Simulation summary

Calculations on La₄InN (Cmcm, no. 63) with DFT (r2SCAN) yield a D(EF) of 0.75 per eV per atom. With DFT (r2SCAN), we obtain for Sc₃ZnAl₃Si₂ (P6̄2m, no. 189) a D(EF) of 0.52 per eV per atom. With DFT (r2SCAN), we obtain for Fr₃KCd₂F₉ (P3̄m1, no. 164) a D(EF) of 0.28 per eV per atom. With DFT (r2SCAN), we obtain for Mn₂InC (P6₃/mmc, no. 194) a D(EF) of 0.27 per eV per atom.